{"formula": "bilayer of WSSe (S-W-Se from the bottom) on WSe2 with its upper layer shifted 5/12 of the cell's long diagonal from AbA AbA stacking", "case": "sites lettered from the bottom, anions in capitals, strained to a common lattice, AbA BcB is at 1/3", "xc": "r2SCAN+rVV10", "remark": "not checked against measurements", "energy relative to AbA BcB stacking [meV per unit cell]": 9.57, "van der Waals gap (distance between facing atomic planes) [angstrom]": 3.230, "dipole potential step (upper vacuum relative to lower vacuum) [mV]": 607.7}
{"formula": "parallel bilayer of MoSe2 on WSe2 midway between AbA BcB and AbA CaC stacking", "case": "stacking sequence read from the bottom up, capital letters denote anions, lattice-matched by strain", "xc": "r2SCAN+rVV10", "remark": "not checked against measurements", "energy relative to AbA BcB stacking [meV per unit cell]": 15.25, "van der Waals gap (distance between facing atomic planes) [angstrom]": 3.380, "dipole potential step (upper vacuum relative to lower vacuum) [mV]": -31.2}
{"formula": "a bilayer of MoSSe (S-Mo-Se from the bottom) on MoSe2 in AbA CaC stacking", "case": "sites lettered from the bottom, anions in capitals, strained to a common lattice", "xc": "optB86b-vdW", "remark": "not checked against measurements; sensitive to the choice of valence shells", "energy relative to AbA BcB stacking [meV per unit cell]": 7.02, "van der Waals gap (distance between facing atomic planes) [angstrom]": 3.101}
{"formula": "a bilayer of H-WSTe (S-W-Te from the bottom) on MoSe2 in AbA CaC stacking", "case": "sites lettered from the bottom, anions in capitals, strained to a common lattice", "xc": "rev-vdW-DF2", "remark": "not checked against measurements; sensitive to the choice of valence shells", "energy relative to AbA BcB stacking [meV per unit cell]": 7.30, "van der Waals gap (distance between facing atomic planes) [angstrom]": 3.072}
{"formula": "midpoint geometry between the AbA-BcB and AbA-CaC stacking orders of R-type bilayer MoSe₂", "case": "in-plane lattice strained +1% along both axes, site letters run upward, cations lowercase and anions uppercase", "xc": "r2SCAN+rVV10", "remark": "not checked against measurements", "energy relative to AbA BcB stacking [meV per unit cell]": 15.85, "van der Waals gap (distance between facing atomic planes) [angstrom]": 3.348}
{"formula": "parallel bilayer of MoS2 with its upper layer shifted 5/12 of the cell's long diagonal from AbA AbA stacking", "case": "at +2% biaxial strain, sites lettered from the bottom, anions in capitals, AbA BcB is at 1/3", "xc": "r2SCAN+rVV10", "remark": "not checked against measurements", "energy relative to AbA BcB stacking [meV per unit cell]": 8.95, "van der Waals gap (distance between facing atomic planes) [angstrom]": 3.139, "dipole potential step (upper vacuum relative to lower vacuum) [mV]": -38.9}
{"formula": "midpoint geometry between the AbA-BcB and AbA-CaC stacking orders of R-type bilayer WSe₂", "case": "atomic planes listed from the bottom, A/B/C for anions and a/b/c for cations", "xc": "optB86b-vdW", "remark": "not checked against measurements; sensitive to the choice of valence shells", "energy relative to AbA BcB stacking [meV per unit cell]": 15.81, "van der Waals gap (distance between facing atomic planes) [angstrom]": 3.313}
{"formula": "parallel bilayer of H-MoTe2 midway between AbA BcB and AbA CaC stacking", "case": "in-plane lattice strained -1% along both axes, site letters run upward, cations lowercase and anions uppercase", "xc": "r2SCAN+rVV10", "remark": "not checked against measurements", "energy relative to AbA BcB stacking [meV per unit cell]": 17.41, "van der Waals gap (distance between facing atomic planes) [angstrom]": 3.722}
{"formula": "midpoint geometry between the AbA-BcB and AbA-CaC stacking orders of R-type bilayer WS₂", "case": "in-plane lattice strained -2% along both axes, site letters run upward, cations lowercase and anions uppercase", "xc": "optB86b-vdW", "remark": "not checked against measurements; sensitive to the choice of valence shells", "energy relative to AbA BcB stacking [meV per unit cell]": 13.36, "van der Waals gap (distance between facing atomic planes) [angstrom]": 3.204}
{"formula": "bilayer of WSSe (S-W-Se from the bottom) on MoSSe (Se-Mo-S from the bottom) in AbA CaC stacking", "case": "stacking sequence read from the bottom up, capital letters denote anions, lattice-matched by strain", "xc": "r2SCAN+rVV10", "remark": "not checked against measurements", "energy relative to AbA BcB stacking [meV per unit cell]": -1.13, "van der Waals gap (distance between facing atomic planes) [angstrom]": 3.083, "dipole potential step (upper vacuum relative to lower vacuum) [mV]": 75.3, "interlayer shear frequency ωS in the rigid-layer model [cm⁻¹]": 17.5, "interlayer breathing frequency ωLB in the rigid-layer model [cm⁻¹]": 29.8, "interlayer charge transfer (electrons moved from the lower to the upper layer) [×10¹² cm⁻²]": -3.10}
{"formula": "MoSSe monolayer stacked on a WSe₂ monolayer in the AbA CaC configuration with its Se-Mo-S planes running upward", "case": "stacking sequence read from the bottom up, capital letters denote anions, lattice-matched by strain", "xc": "RPA@PBEsol on r2SCAN+rVV10 geometries", "remark": "not checked against measurements; sensitive to the layer spacing, which this method didn't relax", "energy relative to AbA BcB stacking [meV per unit cell]": 1.48}
{"formula": "bilayer of H-WSTe (S-W-Te from the bottom) on WSe2 with its upper layer shifted 1/6 of the cell's long diagonal from AbA AbA stacking", "case": "sites lettered from the bottom, anions in capitals, strained to a common lattice, AbA BcB is at 1/3", "xc": "r2SCAN+rVV10", "remark": "not checked against measurements", "energy relative to AbA BcB stacking [meV per unit cell]": 50.63, "van der Waals gap (distance between facing atomic planes) [angstrom]": 3.513, "dipole potential step (upper vacuum relative to lower vacuum) [mV]": 1400.4}